According to r²SCAN+rVV10 with HSE06 band edges, sulfur-site fluorine (FS) in GeAsS (Pnna) (growth conditions giving the lowest defect formation energy) (remark: further charges may be stable) has a midgap formation energy of 1.37 eV.
According to r²SCAN+rVV10 with HSE06 band edges, selenium-site fluorine (FSe) in orthorhombic tin selenide (Pnma) (growth conditions giving the lowest defect formation energy) (remark: further charges may be stable) has a midgap formation energy of 0.84 eV.